At the perturbation theory (r²SCAN) level, defect chalcopyrite zinc thiogallate in I-4 shows an optical dielectric constant (AMSET input) of 5.6. At the perturbation theory (r²SCAN) level, K2SrMgSb2 in Pmc21 shows an optical dielectric constant (AMSET input) of 7.2. At the perturbation theory (r²SCAN) level, CdZn₃S₄ in Pmn2₁ (temperature: 600, bands: hse06, carriers: holes, doping: 19) shows an optical dielectric constant (AMSET input) of 5.4. According to perturbation theory (r²SCAN), K4ZnF6 in R-3c has an optical dielectric constant (AMSET input) of 2.0.